Computed values

We ran PBE+D4 on CdZn$_{4}$Se$_{5}$ (I-4m2, No. 119) (remark: doubtful: it includes the strain energy of another functional's geometry) and found that its formation energy is -0.63 eV/atom. We ran PET-OMAD-S (machine-learned potential) on HfZr$_{3}$O$_{8}$ (I-42m, No. 121) (+0.8% biaxial strain parallel to (110)) and found that its energy relative to the unstrained cell is 1.266 meV/atom and its mean in-plane stress, positive in tension is 2.228 GPa.